First-principles data

| Crystal | Symmetry | System | Method | Remark | Result |
|---|---|---|---|---|---|
| zirconium nickel silicide (Zr3Ni4Si2) | P31m, trigonal | neutral missing Zr atom, 27-atom supercell | r²SCAN | - | near-Fermi-level density of states (DOS, window half-width ≈ 0.4 eV) 0.747 states/eV per atom |
| Ga2Al5P7 | R3m | Si substituting for P (site 5 of 7), 1 in 21 | LDA | doubtful: it includes the strain energy of another functional's geometry | ΔE_sub 2.6 eV |
| zirconium titanium sulfide (ZrTiS4) | P2/m, monoclinic | isolated sheet, 2 monolayers | rev-vdW-DF2 | - | average electron effective mass 0.45 m0 |
| In2Al2AsSb3 (11-20) surface | P3m1, trigonal | 8.8 Å thin film | EV93 | - | electron affinity 3.3 eV |
| francium silver gold chloride (Fr2AgAuCl6) | I4/mmm, tetragonal | - | r2SCAN+rVV10 | - | computed energy band gap 1.2 eV |
| MoO2Cl2 | - | N substitutional on O (site 2 of 2) in a sheet, N doping level: 12.5% | HSE12s | - | computed max. energy gap near EF 1.816 eV; computed E_gap (HOMO-LUMO) 1.461 eV; cell spin magnetic moment 1 μ_B; maximum spin magnetic moment on a single atom 0.430 μ_B |
| trigonal BaSi2 (11-20) surface | P-3m1, trigonal | 10.1 Å thin film | r²SCAN | - | surface energy 0.5 J/m2 |
| Mg2AgGeTe4 | I-42m, tetragonal | neutral missing Ge atom, 32-atom supercell | OFR2 | - | near-Fermi-level density of states (DOS, window half-width ≈ 0.4 eV) 0.170 states/eV per atom |
| Pt7Ni2 intermetallic | P-31m, trigonal | (11-20) facet, 7.1 Å thin film | PBEsol | - | near-Fermi-level density of states (DOS, window half-width ≈ 0.2 eV) 1.769 states/eV per atom; spin polarization near EF -31.23 %; maximum spin magnetic moment on a single atom 0.864 μ_B |
| TiVGe | I4/mmm | (001) surface, 6.9 Å film | PBEsol+DMFT | - | largest lasting magnetic moment of any d shell in the paramagnetic regime 0.272 μ_B; maximum instantaneous local moment of a d shell 1.831 μ_B; quasiparticle mass enhancement factor m*/mb 1.294 |
| MnGa12 intermetallic | Im-3, cubic | (001) facet, 7.5 Å thin film | HSE12s | doubtful: it includes the strain energy of another functional's geometry | surface energy 0.4 J/m2 |
| La6IrSn2 intermetallic | P-62m, hexagonal | (10-10) facet, 14.7 Å thin film | PBEsol | - | electron work function 2.7 eV |